Q: What does DD-r²SCAN give for substitutional Fe on the Zr site in baddeleyite (ZrO2) (M_tot = 5 μ_B at q = +1, M_tot = 4 μ_B at q = 0) (remark: the spin is unsure; a lower electronic state was found; other motions may carry the capture; from an extrapolated curve; such barriers missed their lab check, and real ones can be far lower)?
A: The electron capture barrier from Marcus theory (initial charge state +1) is 2.36 eV.

Q: What does DD-r²SCAN give for Ca on Hf's site next to a vacancy of O in monoclinic HfO2 (space group P21/c) (on the O site with 3 Hf neighbours at a mean 2.08 Å, net spin 0 μB at charge 0 and 1 μB at charge -1, in a metastable form at charge -1) (remark: such barriers missed their lab check, and real ones can be far lower)?
A: The electron capture barrier from Marcus theory (initial charge state 0) is 0.03 eV.

Task: estimate the DD-r²SCAN result for P on O's site in beta-Ga2O3 (space group C2/m) (on the O site with 4 Ga neighbours at a mean 2.01 Å, and after taking an electron on the O site with 3 Ga neighbours at a mean 1.87 Å, net spin 0 μB at charge +7 and 1 μB at charge +6) (remark: it has rearranged away from the named sites; the same atoms are lower as another defect; one charge is never the lowest (negative U); an unsure charge correction; one vibration describes it poorly; the host also self-traps holes; from an extrapolated curve; such barriers missed their lab check, and real ones can be far lower).
Answer: activation barrier for capture of a hole at charge +6, Marcus model 0.01 eV

Q: What does DFT-r2SCAN give for Sb on Si's site next to interstitial Si in diamond cubic Si (space group Fd-3m) (net spin 1 μB at charge +2 and 0 μB at charge +1) (remark: it has rearranged away from the named sites; the pair isn't bound at some charges; such barriers missed their lab check, and real ones can be far lower)?
A: The electron capture barrier from Marcus theory (initial charge state +2) is 0.50 eV, the classical barrier to hole trapping by the defect in charge state +1, from configuration-coordinate curves is 0.02 eV and the activation barrier for capture of a hole at charge +1, Marcus model is 0.02 eV.